First-principles data

Calculations on Mg2CdZnO4 (R3m) with vdW-DF yield a formation enthalpy of -2.16 eV per atom.

Calculations on C2 Sc1 Ta1 (R-3m, no. 166) with PBE yield a formation enthalpy of -0.76 eV per atom.